compound	symmetry	theory	r2SCAN band gap with spin-orbit coupling [eV]
ZnSiTeO₆	P3̄1c, trigonal	r2SCAN + spin-orbit coupling	3.33
Pb₂Ti₃O₈	C2/m, monoclinic	r2SCAN + spin-orbit coupling	1.84